Within DFT (r2SCAN), the (331) face of NiSi2 (Fm-3m) (spin polarization neglected) is found to have a surface energy per unit area of 1.24 J m-2.

Within DFT (r2SCAN), the (111) face of Fe3Ge (Pm-3m) is found to have a surface energy per unit area of 1.79 J m-2.

Within r²SCAN+rVV10, the (102) face of PdSeI (P42/mmc) is found to have a surface energy per unit area of 0.44 J m-2.

Within DFT (r2SCAN), the (010) face of MgTeO4 (P21/c) is found to have a surface energy per unit area of 1.20 J m-2.

Within DFT (r2SCAN), the (001) face of Bi3AlSb2O11 (Pc) is found to have a surface energy per unit area of 0.92 J m-2.

The (321) face of CaAg2Cd9 (I41/amd) was studied in DFT (r2SCAN), where its surface energy per unit area equals 0.75 J m-2.

The (10-11) face of CS2O3F2 (P3121) was studied in r²SCAN+D4, where its surface energy per unit area equals 0.14 J m-2.

The (2-1-16) face of Mn2Ti3Sn(PO4)6 (R3) was studied in DFT (r2SCAN) (remark: may be polar), where its surface energy per unit area equals 0.69 J m-2.

The (0001) surface of palmierite-type Ba3Nb2O8 (R-3m) was studied in DFT (r2SCAN), where its surface energy per unit area equals 0.71 J m-2.

Within DFT (r2SCAN), the (100) surface of Li2TeS3 (P21/c) is found to have a surface energy per unit area of 0.16 J m-2.

The (111) face of CuSbAs2 (I-42d) was studied in r²SCAN+rVV10, where its surface energy per unit area equals 0.64 J m-2.

The (311) surface of spinel MnCr2S4 (Fd-3m) was studied in DFT (r2SCAN) (remark: may be polar), where its surface energy per unit area equals 0.96 J m-2.